With r2SCAN+rVV10, we obtain for Zr₂OSe₃ [No. 164] a density of 5.50 g cm⁻³, a formation energy with respect to competing phases of 37 meV per atom and an E_coh per atom of 5.91 eV atom⁻¹.
Calculations on Bi₂TeI [No. 166] with r2SCAN+D4 yield a density of 7.30 g cm⁻³, a formation energy with respect to competing phases of 8 meV per atom and a density of states at the Fermi energy of 0.01 per eV per atom.
With r2SCAN, we obtain for RbPaF₆ [No. 225] a density of 3.01 g cm⁻³, a formation energy with respect to competing phases of 31 meV per atom and an E_coh per atom of 5.38 eV atom⁻¹.
Calculations on NaB2 [P6/mmm] with PBE yield a density of 2.15 g cm⁻³, an E_coh per atom of 4.22 eV atom⁻¹ and a density of states at the Fermi energy of 0.33 per eV per atom.